First-principles data

the first transition state in the aqueous cleavage of the Si-O bond of Si(OSiH3)3-OSiH3 (a cluster model of SiO2) by two HF (3 further explicit waters, etchant at 1 mol/L, its parts already together, associative path; at this point: Si-F forms and H transfer) was studied in ωB97M-V/SMD//B3LYP-D4, where its Wiberg bond index (WBI) for the Si-O bond to the departing group equals 0.59, its charge of the central Si in Knizia's intrinsic atomic orbital scheme equals 1.89 e, its charge of the departing O atom in the intrinsic atomic orbital basis equals -1.00 e and its Wiberg bond index (WBI) for the incipient Si–F bond equals 0.23.
the intermediate in the aqueous cleavage of the Si-O bond of Si(CF3)(OH)2-OSiH3 (a cluster model of a low-k film or a silane's monolayer) by F⁻ (3 further explicit waters, etchant at 1 mol/L, associative path; at this point: adduct) was studied in ωB97M-V/SMD//B3LYP-D4, where its Wiberg bond index (WBI) for the Si-O bond to the departing group equals 0.64, its charge of the central Si in Knizia's intrinsic atomic orbital scheme equals 1.78 e, its charge of the departing O atom in the intrinsic atomic orbital basis equals -1.03 e and its Wiberg bond order of the new Si–F bond equals 0.47.
Within ωB97M-V/SMD//B3LYP-D4, the transition state of the first step in aqueous-phase Si-O cleavage of the SiO2 model compound Si(OSiH3)(OH)2-OH by H2O (3 further explicit waters, in pure water, associative path; at this point: Si-O forms) is found to have a Wiberg bond index (WBI) for the Si-O bond to the departing group of 0.71, a charge of the central Si in Knizia's intrinsic atomic orbital scheme of 1.90 e, a charge of the departing O atom in the intrinsic atomic orbital basis of -0.88 e and a Wiberg bond index (WBI) for the incipient Si–O bond of 0.23.
the first intermediate in the aqueous cleavage of the Si-O bond of SiF3-OZr(OH)3 (a cluster model of a silicate of Zr) by HF with H3O⁺ (3 further explicit waters, etchant at 1 mol/L, its parts already together, associative path; at this point: adduct) was studied in ωB97M-V/SMD//B3LYP-D4, where its Wiberg bond index (WBI) for the Si-O bond to the departing group equals 0.73, its charge of the central Si in Knizia's intrinsic atomic orbital scheme equals 2.03 e and its charge of the departing O atom in the intrinsic atomic orbital basis equals -0.90 e.
INT2 for aqueous H3PO4-assisted Si–N hydrolysis of the Si3N4 model cluster Si(NH2)3-NH2 (3 further explicit waters, etchant at 1 mol/L, associative path; at this point: adduct) was studied in ωB97M-V/SMD//B3LYP-D4, where its Wiberg bond order of the new Si–O bond equals 0.68.
the third intermediate in the aqueous cleavage of the Si-O bond of Si(OH)2-O in the ring Si(OH)2O(SiH2O)3 (a cluster model of SiO2) by HF with HCl (3 further explicit waters, etchant at 1 mol/L, its parts already together, associative path; at this point: adduct) was studied in ωB97M-V/SMD//B3LYP-D4, where its Wiberg bond index (WBI) for the Si-O bond to the departing group equals 0.35, its charge of the central Si in Knizia's intrinsic atomic orbital scheme equals 1.93 e, its charge of the departing O atom in the intrinsic atomic orbital basis equals -0.85 e and its Wiberg bond order of the new Si–F bond equals 0.54.
Within ωB97M-V/SMD//B3LYP-D4, the second saddle point along the aqueous acid-hydrolysis pathway for Si-O bond scission in SiF3-OSiH3 by H3O⁺ (SiO2 cluster model) (1 further explicit water, etchant at 1 mol/L, associative path; at this point: 2 H transfers) is found to have a Wiberg bond index (WBI) for the Si-O bond to the departing group of 0.51, a charge of the central Si in Knizia's intrinsic atomic orbital scheme of 2.08 e and a charge of the departing O atom in the intrinsic atomic orbital basis of -0.83 e.
Within ωB97M-V/SMD//B3LYP-D4, the first intermediate in the cleavage of the Si–O bond of the SiO2 cluster model Si(OSiH3)F2-OSiH3 by HF2⁻ in water (6 further explicit waters, etchant at 1 mol/L, associative path; at this point: adduct) is found to have a Wiberg bond index (WBI) for the Si-O bond to the departing group of 0.67, a charge of the central Si in Knizia's intrinsic atomic orbital scheme of 1.99 e and a charge of the departing O atom in the intrinsic atomic orbital basis of -1.01 e.
the second intermediate in the aqueous cleavage of the Si-O bond of Si(OSiH3)2(OH)-OH (a cluster model of SiO2) by HO2⁻ (keeping its O-O bond) (3 further explicit waters, etchant at 1 mol/L, associative path; at this point: adduct) was studied in ωB97M-V/SMD//B3LYP-D4, where its Wiberg bond index (WBI) for the Si-O bond to the departing group equals 0.34, its charge of the central Si in Knizia's intrinsic atomic orbital scheme equals 1.86 e and its charge of the departing O atom in the intrinsic atomic orbital basis equals -0.74 e.
the first transition state in the aqueous cleavage of the Si-O bond of Si(OH)F2-OH by water (3 further explicit waters, in pure water, associative path; at this point: Si-O forms) was studied in ωB97M-V/SMD//B3LYP-D4 (remark: the vibrations don't confirm a saddle), where its Wiberg bond index (WBI) for the incipient Si–O bond equals 0.18.